Computed values

PBEsol run on Na6B2AsP3 (space group R3) finished: bulk modulus = 26 GPa
HISS+SOC run on Sc2InYTe2 (space group P4mm) finished: atomic volume = 26 Å3/atom
PBEsol run on CaMgPd2Si2 (space group P-3m1) finished: basal-plane ρλ = 8.713 10⁻¹⁶ Ω m², c-axis resistivity scaling figure of merit (ρ_0λ) = 31.88 10⁻¹⁶ Ω m², Voigt-Reuss-Hill Poisson ratio ν_VRH = 0.292, polycrystalline longitudinal sound velocity = 5.242 km/s, v_t (polycrystal) = 2.840 km/s, elastic Debye temperature θ_D = 361.5 K
WC run on NaAlSbH (space group P63mc) finished: theoretical band-gap energy = 1.5 eV
DD-r2SCANH run on AlB2N2P (space group I-4m2), at 20 GPa finished: theoretical band-gap energy = 2.0 eV
Stillinger-Weber (force field) run on Cd3HgZn2Te6 (space group P3m1), at 1 GPa finished: frequency of the lowest Γ-point optical mode (negative values denote imaginary frequencies) = 23.26 cm⁻¹
r2SCAN run on cubic SrF2 (space group Fm-3m) (remark: doubtful: two programs disagree under PBEsol) finished: Tr(κ_L)/3 at room temperature = 10.70 W/(m·K), average lattice thermal conductivity of the isotopically pure crystal at room temperature = 10.72 W/(m·K) [experiment: thermal conductivity = 8.3 W/(m K) (cubic, single crystal, 300 K)]
PBEsol run on CdMgGe2P4 (space group I-4) (remark: doubtful) finished: average electron effective mass = 0.19 mₑ
r2SCAN run on Bi2MgO4 (space group C2/m) finished: lattice constant a = 10.31 Å, unit-cell edge length b = 3.365 Å, c lattice constant = 6.701 Å, D_calc = 7.994 g/cm3, average nearest-neighbor distance ⟨d_NN⟩ = 2.100 Å, conventional unit-cell parameter β = 115.2 °
r2SCAN run on Zr2MoCN (space group C2) finished: D(E) averaged from about 0.2 eV below to about 0.2 eV above E_F = 0.358 states/eV per atom
PBEsol run on NaKS (space group P6_3/mmc) finished: directional harmonic mean hole mass ⟨1/m_h*⟩⁻¹ = 0.708 mₑ, G_H = 14.77 GPa, Young's modulus (Voigt–Reuss–Hill average) = 36.14 GPa, elastic constant C11 = 59.40 GPa, elastic constant C12 = 23.75 GPa
r2SCAN run on CrMo2W (space group Imm2) finished: lattice constant a = 4.361 Å, unit-cell edge length b = 4.366 Å, c lattice constant = 6.173 Å, D_calc = 12.09 g/cm3, average nearest-neighbor distance ⟨d_NN⟩ = 2.671 Å, average distance from Cr to its 8 nearest neighbors = 2.672 Å
HSE06 run on InAlO2 (space group Pna21) finished: frequency of the lowest Γ-point optical mode (negative values denote imaginary frequencies) = 24.61 cm⁻¹
PET-OMat-S (machine-learned potential) run on Ga4P2AsSb (space group P3m1) finished: frequency of the lowest Γ-point optical mode (negative values denote imaginary frequencies) = 37.61 cm⁻¹
PBEsol run on Ba4PtP (space group P2/m), -1% biaxial strain in the (010) plane finished: D(E) averaged from about 0.2 eV below to about 0.2 eV above E_F = 0.677 states/eV per atom, strain energy per atom = 0.801 meV atom⁻¹, average in-plane stress (tensile positive) = -0.292 GPa
PET-MAD-S 1.6 (machine-learned potential) run on AgBaCl6 (space group R-3m) finished: atomic volume = 26 Å3/atom